Calculated properties

| crystal | symmetry | case | functional | remark | result | measured |
|---|---|---|---|---|---|---|
| Nb6Mo5Al | C2/m | neutral Mo vacancy (site 2 of 3), 24-atom cell, from the pure elements | GGA-PBEsol | - | formation energy 3.02 eV | - |
| vanadium manganese gallium carbide V3MnGa2C2 | P3m1 | neutral H interstitial (H_i), relative to the pure elements, supercell of 32 atoms | MACE-MPA-0 (machine-learned potential) | - | formation energy 0.13 eV | - |
| Ba-Pd-Al compound BaPd2Al | R-3m | Ga on the Al site (GaAl), substitution level 1/8 | r2SCAN meta-GGA | - | electronic DOS in a window of about ±0.4 eV centered on the Fermi energy 0.434 states/eV per atom | - |
| RbLiO | Pnma | (010) surface, 8.7 Å film | HSE06 hybrid DFT | doubtful: it includes the strain energy of another functional's geometry | E_surf 0.61 J m-2 | - |
| Mo2Si3C5 | Imm2 | - | GGA-PBEsol | - | minimum optical phonon frequency ω_min at the Γ point (imaginary modes negative) 112.3 cm-1 | - |
| ε1-Cu3Ge | - | (100) facet, film 6.2 angstroms in thickness | r2SCAN meta-GGA | - | E_surf 1.10 J m-2 | - |
| 6H-ZnS | P63mc | neutral Zn-site vacancy (VZn) (site 1 of 3), periodic cell with 36 atoms | r2SCAN meta-GGA | doubtful: the moment doesn't fit the electron count, so bands are partly filled on this k-mesh | computed largest energy gap near the Fermi level 2.449 eV; computed E_LUMO − E_HOMO 0.000 eV | undoped ZnS (6H, P63mc): band gap 3.84 eV |
| Ta-Mo compound Ta3Mo2 | I4/mmm | - | HSE06 hybrid DFT | - | electronic DOS in a window of about ±0.4 eV centered on the Fermi energy 0.735 states/eV per atom | - |
| Ni-Cu-Ga compound Ni3Cu2Ga | P-3m1 | - | PET-OMat-S (machine-learned potential) | - | mean atomic volume 11.5 Å3/atom | - |
| B3P2As | Pmm2 | neutral B-site vacancy (VB) (site 3 of 4), relative to the pure elements, supercell of 24 atoms | r2SCAN meta-GGA | - | formation energy 3.21 eV | - |
| CsClF6 | R-3m | - | GGA-PBEsol | - | computed largest energy gap near the Fermi level 3.292 eV; computed E_LUMO − E_HOMO 3.292 eV | - |
| In2Al | C2/c | - | PBEsol+D3(BJ) | - | electronic DOS in a window of about ±0.2 eV centered on the Fermi energy 0.437 states/eV per atom | - |